Computed values

According to r2SCAN, TiBiSb (space group Fmmm, No. 69) has an absorption cross section per unit volume of a small sphere in water from 400 to 700 nm of 8.1 μm²/μm³ and an absorption cross section per unit volume of a small sphere in water from 700 to 1350 nm of 2.8 μm²/μm³.
At the r²SCAN+rVV10 level, C12H18MoN6O3 (space group R-3) shows a volume per atom of 8.8 A^3/atom.
According to r2SCAN, Ag5Se (space group P-62m, No. 189) has an average QTAIM charge of Ag of 0.10 e and an average QTAIM charge of Se of -0.49 e.
At the r2SCAN level, LaNpO2S (space group P3m1, No. 156) shows a convex hull distance ΔE_hull of 5 meV per atom, an E_coh of 6.69 eV per atom, a theoretical density of 7.68 g/cm3 and a formation energy E_f calculated with spin–orbit coupling (SOC) of -3.266 eV per atom.
According to r2SCAN, Y3RhAg2In3 (space group P-62m) has an EFG Vzz (Y) of 1.25 ×10²¹ V/m², an asymmetry parameter η of the Y EFG tensor of 0.68, an EFG Vzz (Rh) of 5.55 ×10²¹ V/m², an asymmetry parameter η of the Rh EFG tensor of 0.00, an EFG Vzz (Ag) of 9.52 ×10²¹ V/m² and an asymmetry parameter η of the Ag EFG tensor of 0.00.
According to r2SCAN, Ti12CuGa3 (space group P4/mmm, No. 123) has a Ti 3d projected DOS at the Fermi level (states/eV per Ti atom) of 0.96, a Cu 3d projected DOS at the Fermi level (states/eV per Cu atom) of 0.14, a Ga 4s projected DOS at the Fermi level (states/eV per Ga atom) of 0.009 and a Ga 4p projected DOS at the Fermi level (states/eV per Ga atom) of 0.12.
At the r2SCAN level, NiCuSb2 (space group P-3m1) shows a calculated band gap including spin-orbit coupling of 0.00 eV.
According to r2SCAN, Tl2BaMo2O8 (space group R-3m) has a linear pressure coefficient of Eg of -126 meV/GPa, a calculated hydrostatic deformation potential of the gap (dE_g/dlnV) of 5.16 eV, a calculated logarithmic volume derivative of the minimum direct bandgap of 4.20 eV and a bulk modulus of 41.1 GPa.
According to r2SCAN, Ti8PtAu3 (space group P4/mmm, No. 123) has an electronic density of states N(EF) with SO coupling of 0.42 per eV per atom.
At the r²SCAN+rVV10 level, Rb2CeUS4 (space group P2/m, No. 10) shows a convex hull distance ΔE_hull of 0.0 meV per atom, an E_coh of 4.98 eV per atom, a theoretical density of 4.83 g/cm3 and a formation energy E_f calculated with spin–orbit coupling (SOC) of -1.930 eV per atom.
According to r²SCAN+rVV10, PdGa2I6Br2 (space group C2/m) has a band center ε_5p − E_VBM of occupied I states of -1.76 eV, a Br 4p PDOS per atom integrated over occupied states of 5.3 and a band center ε_4p − E_VBM of occupied Br states of -1.71 eV.
At the HSE06 level, Au2InBi (space group R-3m, No. 166) shows a calculated band gap including spin-orbit coupling of 0.00 eV.
According to r2SCAN, Cu2CdGeSe3S (space group Cm, No. 8) has an absolute value of eQV_zz/h at the sulfur nucleus of 19.5 MHz and a highest zero-field quadrupole resonance frequency of the S nuclei of 9.77 MHz.
According to r2SCAN, Sc6SnSe3S2 (space group C2/m) has a ΔHf of -1.70 eV per atom.
At the r2SCAN level, BaMgF4 (space group Cmcm, No. 63) shows a B0 of 60 GPa. As measured, BaMgF4 (orthorhombic, Cmc21) has a bulk modulus of 60.65 GPa (293 K, adiabatic, Hill average of single-crystal constants, ultrasonic pulse).
According to HSE06, NbO2 (space group P2/c, No. 13) has a calculated band-gap energy of 0.00 eV. In experiments on NbO2 (I41/a), the band gap is 0.88 eV.
At the r²SCAN+rVV10 level, K2ThSnTe4 (space group P2/m, No. 10) shows a ΔHf of -1.16 eV per atom.
According to r2SCAN, CaMgRh (space group P-62m, No. 189) has an average Bader volume of Ca of 14.1 Å3, an average Bader volume of Mg of 8.1 Å3 and an average Bader volume of Rh of 40.5 Å3.
At the r2SCAN level, ScRh2Pt (space group P4/mmm, No. 123) shows a volume per atom of 15.1 A^3/atom.
At the r2SCAN level, MoFeNi2 (space group I4/mmm, No. 139) shows an imaginary part of the interband dielectric function at 3 eV of 31 and an imaginary part of the interband dielectric function at 5 eV of 7.6.
At the r2SCAN level, Fe4Ni5 (space group Immm, No. 71) shows a Fe 3d projected DOS at the Fermi level (states/eV per Fe atom) of 0.48 and a Ni 3d projected DOS at the Fermi level (states/eV per Ni atom) of 0.66.
According to r2SCAN, V5Mn4Fe (space group P4/mmm, No. 123) has a local magnetic moment on Fe of 2.62 μ_B.
According to r2SCAN, La2Cu3Sn6 (space group Cmcm, No. 63) has a volume per atom of 23.8 A^3/atom.
According to HSE06, BiV2O6 (space group P-1, No. 2) has a largest sphere-integrated V moment magnitude of 0.71 μ_B.